Simulation summary

## AgHg2GaS4 (I-42m), neutral vacant Ag site (VAg), silver-rich environment
DFT (r2SCAN) results
E_form: 1.0 eV